| compound | space group | functional | magnon bandwidth W [meV] | maximum magnon velocity v_max [km/s] |
|---|---|---|---|---|
| tetragonal ordered Hf0.5Zr0.5Fe | #123 | r²SCAN | 387 | 74 |